crystal, space group, theory, result
ScSbO3, P-31c, r²SCAN, r2SCAN-calculated ε_inf 3.76
double perovskite lanthanum magnesium titanate, -, DD-r2SCANH with spin-orbit coupling, calculated band gap Eg 5.6 eV